When a crystalline WYN₂ gate on a-Al₂O₃ is calculated with r2SCAN with HSE06 band edges (remark: a learned potential made the glass; doubtful), the Schottky barrier height for holes is 4.271 eV. When gallium antimonide with an a-Y₀.₈Zr₀.₂O₁.₆ overlayer is calculated with DFT (r2SCAN) (remark: a learned potential made the glass; this method failed its lab check), the density of the insulating layer is 5.006 g/cc and the insulator ε∞ is 3.880.